formula & system & method & remark & result \\
\hline
CuAu-ordered Ga0.5Al0.5As & vanadium substitutional on Ga, an ordered alloy & r²SCAN & - & QTAIM charge of the V atom with the defect in the 0 charge state 1.24 e; QTAIM charge of the V atom with the defect in the -1 charge state 1.12 e \\
gaseous TiMe4 & name: tetramethyltitanium & binary-encounter-Bethe (BEB) theory on G0W0 levels//ωB97X-D3(BJ) & not checked against measurements & 70 eV total electron ionisation (EI) cross-section 18.0 Å²; 100 eV total electron ionisation (EI) cross-section 17.3 Å²; 200 eV total electron ionisation (EI) cross-section 13.6 Å²; 500 eV total electron ionisation (EI) cross-section 7.89 Å²; 1000 eV total electron ionisation (EI) cross-section 4.77 Å² \\
gaseous GaF3(OMe2) & name: (dimethyl ether)trifluorogallium & binary-encounter-Bethe (BEB) theory on G0W0 levels//ωB97X-D3(BJ) & not checked against measurements & E(σ_max) for electron-impact ionization 102 eV \\
indium zinc oxide (amorphous, 1 In per 5 Zn) & Zn atom (bonded to 5 O; to 4 O without the defect; 2.70 Å from the defect) at interstitial H (charge -1; as a hydroxyl; nearest metals Zn at 2.4 Å, Zn at 2.4 Å, Zn at 2.7 Å, Zn at 2.7 Å and Zn at 3.0 Å) & HSE06 on r²SCAN geometries & such values missed their lab check; a learned potential made the glass; it may ionize in a larger cell; metals trap two of the electrons, and in HSE06 such forms are almost never as stable as charge +1; includes a lasting rearrangement of the glass; the sign means little, as η is near 1 & ⁶⁷Zn quadrupolar coupling constant C_Q 20.8 MHz \\